Computed values

tetragonal Mg4AgIn5(110) (No. 123) (4.5 Å film) was studied in LDA (remark: doubtful: it includes the strain energy of another functional's geometry), where its specific surface energy equals 0.8 J/m².
The (001) surface of NbGa (I41/amd) (19.7 Å film) was studied in PBEsol, where its specific surface energy equals 2.4 J/m².
Within HISS, orthorhombic SrAg4Ge2(100) (No. 65) (4.4 Å film) (remark: doubtful: it includes the strain energy of another functional's geometry) is found to have a specific surface energy of 0.9 J/m².
The (11-20) surface of MgSc2N (P63/mmc) (4.8 Å film) was studied in r2SCAN, where its specific surface energy equals 1.5 J/m².
Within MACE-MPA-0 (machine-learned potential), orthorhombic Ga5P3As2(010) (No. 44) (9.8 Å film) is found to have a specific surface energy of 0.6 J/m².
tetragonal Hf5N4(100) (No. 87) (10.6 Å film) was studied in HSEsol (remark: doubtful: it includes the strain energy of another functional's geometry), where its specific surface energy equals 2.4 J/m².
tetragonal Zr4Al(001) (No. 87) (4.2 Å film) was studied in TM (remark: doubtful: it includes the strain energy of another functional's geometry), where its specific surface energy equals 1.7 J/m².
Within PET-MAD-S 1.6 (machine-learned potential), monoclinic Ca4PdIn(100) (No. 15) (8.5 Å film) is found to have a specific surface energy of 0.7 J/m².
rhombohedral In8GaSn6(0001) (No. 148) (12.7 Å film) was studied in HISS (remark: doubtful: it includes the strain energy of another functional's geometry), where its specific surface energy equals 0.3 J/m².
Within EAM (force field), trigonal Co2NiCu3(11-20) (No. 156) (4.9 Å film) is found to have a specific surface energy of 1.9 J/m².
tetragonal Rb2TcCl2Br4(101) (No. 139) (11.7 Å film) was studied in SevenNet-l3i5 (machine-learned potential), where its specific surface energy equals 0.0 J/m².
Within PBEsol, hexagonal Sr3MnN3(0001) (No. 176) (13.0 Å film) is found to have a specific surface energy of 0.6 J/m².